Computed values

PtNi$_3$(11$\bar{2}$0) surface (R$\bar{3}$m), 7.8 Å film; LDA (remark: doubtful: it includes the strain energy of another functional's geometry); specific surface energy: 2.91 J m⁻²
SnPt3Se8 (P-3m1); GFN1-xTB (tight binding); density of states N(E) averaged over approximately E$_F$ ± 0.4 eV: 0.433 states/eV per atom